DFT results

* ordered Hf0.5Ti0.5B2 (space group P6/mmm, No. 191): r2SCAN meta-GGA calculated bandgap energy 0.0 eV
* Cs3BAs2 (space group C2/c): r2SCAN meta-GGA calculated bandgap energy 0.8 eV; vs lab value: Cs3BAs2 (monoclinic): band gap 1.8 eV (single crystal)
* AgBi5S8 (space group F-43m): HSE06 hybrid DFT calculated bandgap energy 2.1 eV
* CrB-type ZrPt: r²SCAN+rVV10 calculated bandgap energy 0.0 eV; vs lab value: band gap 0 eV (a metal, no gap)